Computed values

A Ga atom (bonded to 5 O; 3.66 Å from the defect) at an O vacancy (charge +2; the missing O was bonded to 1 In, 1 Ga and 1 Zn; nearest metals In at 2.1 Å, Zn at 2.2 Å, Ga at 2.4 Å, Zn at 2.9 Å and Zn at 3.0 Å) in a-InGaZnO4 was studied in HSE06 on r²SCAN geometries (remark: such values missed their lab check; a learned potential made the glass; the sign means little, as η is near 1), where its nuclear quadrupole coupling constant C_Q of ⁷¹Ga equals -17.5 MHz.